Computed values

- monoclinic scandium bismuth selenide (Sc6BiSe3) (P2_1/m, no. 11), (100) slab, 10.0 Å film: HSE12s workfunction 3.06 eV
- orthorhombic gallium monoxide (110) (Imm2, no. 44), 11.5 Å film: GGA-PBEsol workfunction 5.11 eV
- monoclinic zirconium vanadium sulfide (ZrVS4) (Pc, no. 7), (010) slab, 18.1 Å film: BLYP workfunction 4.84 eV
- trigonal vanadium molybdenum phosphide (VMoP2) (P-3m1, no. 164), (10-10) slab, 8.1 Å film: vdW-DF3-opt1 workfunction 4.94 eV
- tungsten nickel silicide (WNiSi), (001) surface slab, about 10 Å thick (on the ordered crystal's own axes), with Mo for the outermost W: DFT-LDA workfunction 4.43 eV
- orthorhombic Ti3MoGa2 intermetallic (Cmmm, no. 65), (100) slab, 8.5 Å film: r2SCAN meta-GGA workfunction 4.53 eV
- tetragonal Ca3Pd2Ag intermetallic (P4/mmm, no. 123), (110) slab, 5.0 Å film: HISS workfunction 2.59 eV
- tetragonal CaPt2Ga2 intermetallic (I4/mmm, no. 139), (100) slab, 6.1 Å film: r²SCAN+rVV10 workfunction 3.94 eV
- tetragonal Sc5RuPd4 intermetallic (P4/mmm, no. 123), (110) slab, 4.6 Å film: HSE03 workfunction 3.52 eV
- MgIn6Sn2 (P-3m1), (0001) surface, 9.9 Å film: r2SCAN meta-GGA workfunction 3.81 eV
- orthorhombic CaLa2Zn intermetallic (Immm, no. 71), (001) slab, 12.3 Å film: GGA-PBEsol workfunction 2.63 eV
- La5Ga2 (Ibam), (010) surface, 15.0 Å film: r2SCAN meta-GGA workfunction 2.54 eV
- Pt2CuIn4 (R-3m), (10-11) surface, 11.0 Å film: HSEsol workfunction 4.00 eV
- Mg4Ag3Ge (R-3m), (11-20) surface, 9.3 Å film: r2SCAN meta-GGA workfunction 4.02 eV
- orthorhombic ordered Ta0.6Nb0.4C (010) (Immm, no. 71), 4.4 Å film: r2SCAN meta-GGA workfunction 3.21 eV
- tetragonal La4CoBi2 intermetallic (I4/mmm, no. 139), (100) slab, 9.9 Å film: GGA-PBEsol workfunction 2.92 eV